First-principles data

crystal & symmetry & case & functional & remark & result \\
\hline
interstitial O near the interface of SiO$_2$ on the polar faces of 4H-SiC & - & 0.3 Å into the 4H-SiC from interface 1, the Si face, (0001), of 4H-SiC against SiO2, bonded to 1 C + 1 Si at charge 0, bonded to 4 Si at charge -2, Fermi level at the VBM of 4H-SiC, against O2 molecules & HISS & one site in one model; not checked against measurements & formation energy for a defect charge of 0 -1.01 eV \\
amorphous In-Ga-Zn oxide (In:Ga:Zn = 2:3:1) & - & O atom (bonded to 2 In and 2 Zn at 1.97 to 2.21 Å), defect-free, quenched sample 6 & r2SCAN with semicore states & such values missed their lab check; a learned potential made the glass & electric quadrupole coupling constant C_Q of the O-17 nucleus -2.23 MHz \\
Si-H oxidation of SiH$_3$-H by ClO⁻(aq) & - & stepwise oxidative pathway, 1 M etchant, 3 added explicit waters & ωB97M-V/C-PCM//B3LYP-D4 & this method missed its lab check; only the oxidant's O transfer was searched, and its Cl transfer may be much faster & Gibbs energy of activation at 25 °C taken as the largest increase from the reactants or any preceding minimum 90.4 kJ/mol; log10 of the per-bond transition state theory rate in s⁻¹ at 25 °C in 1 M etchant -3.1 \\
tetragonal Al$_3$Zr & I4/mmm & randomly placed Cl atoms on Zr sites, tetragonal D0_23, overall defect site fraction 5.8/100, or 23% on the zirconium sublattice & GGA-PBEsol & many defects may have changed form on relaxing & minimum interatomic distance r$_{min}$ for Cl-Cl pairs 2.97 Å; shortest Cl–Zr distance 3.85 Å; shortest Cl–Al distance 2.30 Å; minimum interatomic distance r$_{min}$ for Zr-Zr pairs 3.90 Å; shortest Zr–Al distance 2.73 Å; minimum interatomic distance r$_{min}$ for Al-Al pairs 2.57 Å \\
4-atom Al cluster on the bare TiC(100) surface & - & prior to any reaction with the substrate & RPBE & the same calculation in r2SCAN+rVV10 missed its lab check & energy of the non-flat (heaped or upright) geometry referenced to the flat-lying geometry 1.31 eV \\
the reaction Rh(cod)(Cp)* + O* → Rh(cod)* + cyclo[CH(O)CHCHCHCH]* on Rh(100) & - & cod: 1,5-cyclooctadiene & RPBE//rev-vdW-DF2 & this method puts whole depositions too far uphill & ΔE of reaction with adsorbates at infinite separation -1.13 eV \\
α-cristobalite SiO$_2$(101) surface with 4.9 single silanol groups/nm² & - & reaction Zn-O-H* + AlMe3 → Zn-O-AlMe2* + CH4 (next cycle's ligand exchange; following O-H* + ZnMe2 → O-ZnMe* + CH4 and then O-ZnMe* + H2O → O-Zn(OH)* + CH4; the grafted Zn is bonded to one O and one OH of the surface), simulation box cross-sectional area: 1.63 nm2 & HSE06-D3(BJ)//r2SCAN+rVV10 & not checked against measurements; includes a rearrangement after desorption & volatile by-product desorption energy -0.09 eV \\
the reaction Ru(cymene)(tmm)* + O* → Ru(cyclo[C(CH(CH3)2)CHCHC(CH2)CHCH])(tmm)* + OH* on Ru(0001) precovered with 5.0 O per nm² & - & 1.59 nm² cell, cymene: p-cymene, tmm: trimethylenemethane & r2SCAN+rVV10//rev-vdW-DF2 & the same calculation in rev-vdW-DF2 missed its lab check on clean surfaces' barriers & E$_{act}$ vs. separately adsorbed reactants 1.28 eV \\
amorphous ternary oxide containing indium and gallium in a mole ratio of 3 to 1 & - & O atom (bonded to 3 In and 1 Ga; to 2 In and 1 Ga without the defect; 2.95 Å from the defect) at an O vacancy holding one H (charge -1; as H on metal; the missing O was bonded to 3 In and 1 Ga; nearest metals Ga at 1.7 Å, In at 1.9 Å, In at 2.4 Å, In at 2.5 Å and In at 3.6 Å) & r2SCAN meta-GGA & such values missed their lab check; a learned potential made the glass; it may ionize in a larger cell; metals trap two of the electrons, and in HSE06 such forms are almost never as stable as charge +1; the sign means little, as η is near 1 & electric quadrupole coupling constant C_Q of the O-17 nucleus -3.79 MHz; EFG asymmetry parameter η 0.91 \\
an adlayer of CH3 on Al/Ru-terminated RuAl(110) & - & 1.01 nm² cell & r2SCAN+rVV10//rev-vdW-DF2 & not checked against measurements; the slab's lower magnetic state isn't used & E$_{ads}$ per adsorbate at 10.9 nm⁻² (average, negative = bound) -1.53 eV; E$_{ads}$ per adsorbate at 11.8 nm⁻² (average, negative = bound) -1.38 eV \\
aqueous cleavage of the Si-Si bond of SiH(NH2)2-SiH3 (a cluster model of silicon-rich nitride) by water & - & associative mechanism, in pure water, 3 extra water molecules treated explicitly & r2SCAN-D4/SMD//B3LYP-D4 & this method missed its lab check & Gibbs free energy of the reactant complex relative to the separated reactants at 25 °C 10.9 kJ/mol; Gibbs free energy of the first transition state (Si-O bond formation and 2 H transfers) relative to the separated reactants at 25 °C 57.8 kJ/mol; Gibbs energy change from the separated reactants to the first intermediate (adduct) at 25 °C -11.8 kJ/mol; Gibbs energy ΔG of transition state 2 (transfer of hydrogen) relative to the infinitely separated reactants at 25 °C 6.2 kJ/mol; ΔG of the second intermediate vs. separated reactants (adduct, 25 °C) -13.2 kJ/mol; Gibbs free energy of TS3 (Si-O bond formation) relative to the separated reactants at 25 °C 25.6 kJ/mol \\
(B, Y)-codoped w-AlN with B on 4.17% and Y on 4.17% of cation sites & - & cell relaxed to zero stress, single Al$_{44}$B$_2$Y$_2$N$_{48}$ SQS, all units switched together via the layered hexagonal phase & r2SCAN+rVV10 & - & switched charge density along c divided by two (P$_s$) 134.2 μC cm⁻²; mean anion displacement relative to the cations 1.175 Å; mean effective charge of an anion over its switching displacement -2.97 e \\
paratellurite (TeO$_2$) & - & silver interstitial, μ$_i$ = μ$_i$(pure element) for every species & r2SCAN with HSE06 band edges & a lower state may be missing; not checked against measurements & defect formation energy at mid-gap 2.01 eV; equilibrium charge state for a mid-gap Fermi level 1 e \\
HfZrO$_4$ & Pc & magnesium–vacancy defect pair ($\mathrm{Mg_{Hf}}$–$\mathrm{V_{O}}$), O position, neighbour shell 2 Hf + 1 Zr averaging 2.11 Å, spin moment 1 μB at q = +1, 0 μB at q = 0 & HSE06 hybrid DFT & one charge is never the lowest (negative U); from an extrapolated curve; such barriers missed their lab check, and real ones can be far lower & ΔE$_b$ for e⁻ capture (Marcus), initial charge state +1 2.46 eV \\
a-InGaZnO (In:Ga:Zn = 10:1:1) & - & O atom (bonded to 3 In and 1 Ga at 1.95 to 2.20 Å), no defects, quench #6 & r2SCAN with semicore states & such values missed their lab check; a learned potential made the glass & electric quadrupole coupling constant C_Q of the O-17 nucleus 3.48 MHz \\
monoclinic ZrO$_2$ & P2$_1$/c & baddeleyite-type, a < b < c setting, β = 99°, fully relaxed uniaxial tension in the [100] direction & RPBE & - & true tensile stress at 6.2% strain 12.0 GPa \\